Formula, Symmetry, Case, Functional, Result
C30H32Cl2Cu2N6O2S2, C2/m, -, r2SCAN+rVV10, average Bader volume of Cl 30.0 Å3
La3Ag4Sn2Ge2, Immm, 119Sn Mössbauer effect, r²SCAN, isomer shift (IS) at the Sn site relative to CaSnO3 or SnO2 1.79 mm/s; Sn quadrupole splitting 1.07 mm/s; electric field gradient Vzz at Sn -11.7 ×10²¹ V/m²; asymmetry parameter η of the Sn EFG tensor 0.83
Y2NiCu3Ge4, P-4m2, -, r²SCAN, number of electrons in occupied 4d states per Y atom 2.2; band center ε_4d − EF of occupied Y states -2.76 eV; number of electrons in occupied 3d states per Ni atom 8.9; band center ε_3d − EF of occupied Ni states -1.86 eV; number of electrons in occupied 3d states per Cu atom 9.7; band center ε_3d − EF of occupied Cu states -3.83 eV
RuIr2Ga4, I4/mmm, -, r²SCAN, minimum iridium–gallium bond distance d_min 2.58 Å; minimum ruthenium–gallium bond distance d_min 2.58 Å
Sc5SbTe5, C2/m, -, r2SCAN+rVV10, partial DOS of Sc 3d states at EF per eV and Sc atom 0.77; partial DOS of Sb 5s states at EF per eV and Sb atom 0.003; partial DOS of Sb 5p states at EF per eV and Sb atom 0.065; partial DOS of Te 5s states at EF per eV and Te atom 0.002; partial DOS of Te 5p states at EF per eV and Te atom 0.057
Y6SiTe5, C2/m, -, r2SCAN+rVV10, calculated bandgap 0.00 eV
CaGdCuSeS2, Cmcm, -, r²SCAN, formation energy per atom -1.81 eV per atom
LaY3Te4, Cmmm, -, HSE, calculated bandgap 0.00 eV